Simulation summary

Within HSE06+SOC, CB electrons in orthorhombic calcium magnesium oxide (Pnma, orthorhombic) is found to have a S (600 K, doping 1e+18 cm⁻³) of -473 uV/K, a S (600 K, doping 1e+19 cm⁻³) of -279 uV/K and a S (600 K, doping 1e+20 cm⁻³) of -113 uV/K.